## low-density a-InGaZnO$_{4}$ (ρ = 4.75 g/cm³), Ga atom (bonded to 4 O; 2.68 Å from the defect) at an O vacancy (charge +2; the missing O was bonded to 2 In and 1 Ga; nearest metals In at 2.1 Å, In at 2.3 Å, Ga at 2.7 Å, Ga at 3.3 Å and Ga at 3.9 Å)
r²SCAN results
remark: such values missed their lab check; a learned potential made the glass
⁷¹Ga quadrupole coupling C_Q (eQV_zz/h): 13.8 MHz
EFG asymmetry parameter η: 0.54

## LaCl$_{3}$(10$\bar{1}$0), reaction La* + 3 Cl* + 2 NH3(g) → La vacancy + LaCl3(NH3)2(g) at a top La atom (originally bonded to 8 Cl), 1.96 nm² cell
RPBE//r2SCAN+rVV10 results
remark: not checked against measurements
net reaction energy per atom removed: 0.46 eV

## H-terminated Ge(001)-(2×1) except at the reaction site, reaction Cl* + H* → HCl(g) (recombinative desorption; both atoms leave one Ge atom) with both atoms from the first of two neighbouring top atoms that aren't dimerised (GeH-Cl and GeH-H), 2.56 nm² cell
RPBE//r2SCAN+rVV10 results
remark: r2SCAN+rVV10 missed its lab check on barriers
E$_{act}$: 1.62 eV
ΔE‡_rev (adsorbed products): 0.81 eV

## reaction 5 MoI4(g) + 38/3 SiH3Cl(g) → Mo5Si3(s) + 20/3 SiClI3(g) + 3 SiCl2(g) + 19 H2(g)
ωB97M(2) with measured sublimation enthalpies and rev-vdW-DF2's formation energy of the solid results
remark: the same calculation in ωB97M-V missed its lab check
Δ$_{r}$H(298 K): -10.36 eV

## aqueous ligand substitution [TeO(OH)$_{5}$]⁻ + H$_{3}$PO$_{4}$ → [Te(HPO$_{4}$)(OH)$_{5}$]⁻ + H$_{2}$O, ligand, in any protonation state: phosphate
ωB97M-V/SMD//B3LYP-D4 with no outer waters results
remark: not checked against measurements, and ωB97M-V/SMD's mean absolute error on binding constants is 8.1 log units
logarithm of the equilibrium constant (log_10 K) at 25 °C: 8.3
standard free energy of reaction (ΔG°_r, 25 °C): -47.5 kJ/mol

## RuO$_{4}$ on Al-terminated RuAl(100) with 14.9 preadsorbed Al atoms per nm², 1.07 nm² cell
RPBE//rev-vdW-DF2 results
remark: the same calculation in rev-vdW-DF2 missed its lab check on clean surfaces; the surface itself rearranges; an adsorbed state may be short-lived; it may split as it lands; the layer is metastable
adsorption energy (negative values indicate binding): -7.62 eV
shift in adsorption energy vs. the clean surface (positive if weaker): -1.38 eV

## gas-phase dissociation GaH3(PMe3)⁺ (in loosely held pieces) → GaH3 + PMe3⁺
ωB97M-V//ωB97X-D3(BJ) results
remark: not checked against measurements
dissociation energy D_0: 1.20 eV

## Si(100)-(2×1), with one H on each dimer atom, Ru atom (in C5H5Ru; bonded to 5 C, and to 3 Si of the surface) of the adsorbed product of the step Si-H* + RuCp2 → Si-Ru(C5H5)* + CpH, coverage 0.85 per nm²
r2SCAN on r2SCAN+rVV10 geometries results
remark: the product may have lower forms; less sure, as electrons probably drifted into a level that the hole pulls down
Bader charge of Ru with the core hole (hole charge included): -0.43 e
adsorbate's uptake of Bader electrons in response to core ionisation (overstates the charge transfer): 0.87

## gaseous Ta(OEt)4, name: tetraethoxotantalum
r2SCAN-D4//ωB97X-D3(BJ) results
remark: not checked against measurements
VIE: 6.08 eV
AIE: 4.28 eV
E(neutral) − E(anion) with both at the neutral equilibrium geometry: 0.09 eV
EA_ad: 0.58 eV
vertical detachment energy of the anion: 0.96 eV

## gas-phase DI process e⁻ + BCl$_{2}$(OSiH$_{3}$) → 2e⁻ + BCl$_{2}$⁺ + SiH$_{3}$O
PBE0-D3(BJ)//ωB97X-D3(BJ) results
remark: not checked against measurements
thermochemical onset at 0 K: 13.63 eV

## SF$_{6}$ adsorbate on non-crystalline Al$_{2}$O$_{3}$ with an areal density of 7.2 OH groups per nm², coverage 0.90 per nm², intact
ωB97M-V//r2SCAN+rVV10 results
remark: not checked against measurements; one small patch, and a learned potential made the glass; the surface is metastable, as it has a lower form; a bond of the surface opens
E$_{ads}$ (negative for stable adsorption): -0.42 eV

## bare Ru(0001), MoO2Cl2 adsorbed on a full inhibitor layer of aniline (bound by aniline → C6H6N* + ½ H2; 1.9 per nm²), less one molecule per cell,, 1.57 nm² cell
transition-state theory on optB88-vdW//r2SCAN+rVV10 results
remark: not checked against measurements; with estimated vibrations
activation energy for molecular desorption from the Arrhenius equation at 400 °C: 2.47 eV
log10 of the molecular desorption rate constant in s⁻¹ at 250 °C: -6.5
log10 of the molecular desorption rate constant in s⁻¹ at 400 °C: -1.1
log10 of the molecular desorption rate constant in s⁻¹ at 550 °C: 2.2